DFT results

Calculations on Ti3CdC (#221) with DFT-r2SCAN yield a νH of 0.214, a polycrystalline longitudinal elastic wave velocity vl of 7.142 km s⁻¹, an aggregate shear-wave velocity VS of 4.308 km s⁻¹ and a θD^el of 574.3 K. With DFT-PBEsol, we obtain for cristobalite-type boron orthophosphate (at p = 4.5 GPa) (remark: doubtful) a κL along the c axis at 300 K of 55.78 W/mK. Calculations on c-boron monophosphide with PBE0 yield a calculated bandgap energy of 2.68 eV. When it is measured, the band gap is 2.0 eV (adamantine, 300 K). With DFT-r2SCAN, we obtain for fluorite-type lutetium dihydride (+1.5% (001) biaxial strain) a ρλ perpendicular to the c-axis of 13.93 10⁻¹⁶ Ω m², a ρλ product along [001] of 14.40 10⁻¹⁶ Ω m², an E_strained − E_unstrained of 2.527 meV atom⁻¹ and a mean in-plane normal stress in the tension-positive convention of 2.509 GPa.